pristine (10-10) face of AlN, ordered monolayer of the thiol C6H5F9S (R-SH → RS* + H*, R = 1H,1H,2H,2H-perfluorohexyl, H* on a surface anion), packing density 2.59 molecules/nm², 2 per supercell by rev-vdW-DF2 (remark: not checked against measurements) => monolayer formation energy per molecule from the uncoated substrate and the vapor (negative values favorable) -3.48 eV, grafting energy per unit area from the vapour onto the ungrafted surface (negative = favourable) -9.0 eV/nm²
ordered Mg0.5Zn0.5O (space group Pmc21), Si at an interstitial site (Si_i), chemically ordered alloy, growth conditions giving the lowest formation energy, Δμ(Si) = -3.1 eV with respect to elemental Si by r²SCAN with HSE06 band edges (remark: a lower state may be missing; the host itself is unstable; the chemical potentials are unsure; an unsure finite-size correction; not checked against measurements) => defect formation energy of the +4 charge state for EF at the valence band edge -5.25 eV, defect formation energy of the +3 charge state for EF at the valence band edge -2.36 eV, defect formation energy of the +2 charge state for EF at the valence band edge 0.09 eV, defect formation energy with EF halfway between the VBM and CBM 2.48 eV
amorphous In-Zn oxide (In:Zn = 1:3), Zn atom (bonded to 4 O at 1.90 to 2.03 Å) (the 2nd highest in coupling of 4 such), defect-free, quenched sample 5 by HSE06 on r²SCAN geometries (remark: such values missed their lab check; a learned potential made the glass) => QCC C_Q for Zn-67 -20.0 MHz
IrH(PF3)4(a) → Ir(PF3)4(a) + H(a) on the Ir(111) surface with a preadsorbed oxygen density of 5.0 atoms/nm², slab cell with a surface area of 1.61 nm² by RPBE//rev-vdW-DF2 (remark: the saddle is mainly another motion than the bond's breaking; the reactant is unbound in this method, so this means little; the top lies below the separated reactants or products) => transition-state energy relative to the adsorbed reactant 1.61 eV
ligand-dissociation step Rh(cyclo[CCHCHCHCH])(CO)2* ⟶ Rh(CO)2* + cyclo[CCHCHCHCH]* at the Rh(100) surface by harmonic transition-state theory on RPBE//rev-vdW-DF2 => log10 of the site-normalized backward rate constant in s⁻¹ at unit coverages, 300 °C 10.7
diamond-cubic germanium, F at an interstitial site (F_i), at the measured lattice, charge -1, Td symmetry, atom: the defect's F, with 10 Ge as neighbours by DFT-r2SCAN (remark: the cell may be too small; may depend on the cell's size and k-points) => highest single-atom vibrational wavenumber with all other atoms frozen 196 cm⁻¹, Einstein wavenumber along the intermediate principal axis (all other atoms fixed) 196 cm⁻¹, ν̃_E (softest axis, all other atoms fixed) 196 cm⁻¹
a-InGaZnO (In:Ga:Zn = 1:4:1), Ga atom (bonded to 5 O; 2.46 Å from the defect) at an O vacancy (charge +2; the missing O was bonded to 1 In, 2 Ga and 1 Zn; nearest metals In at 2.4 Å, Ga at 2.5 Å, Zn at 2.7 Å, Ga at 2.8 Å and Zn at 3.2 Å) by HSE06 on r²SCAN geometries (remark: such values missed their lab check; a learned potential made the glass; includes a lasting rearrangement of the glass; the sign means little, as η is near 1) => ⁷¹Ga quadrupole coupling constant (C_Q) 19.1 MHz
hydroxylated α-Al2O3(1-102) (4.1 terminal OH/nm², 4.1 bridging OH/nm²), band of the bend of OH bonded to Al (the lower in wavenumber of 2 such; one mode per cell) at the reacting site after the step O-H* + HfCl4 → O-HfCl3* + HCl, 1.2 nm² per periodic cell by DFT-PBEsol (remark: not checked against measurements; the product may have lower forms; rough, from few k-points) => integrated IR absorption intensity per cell, summed over both in-plane polarisations 150 km/mol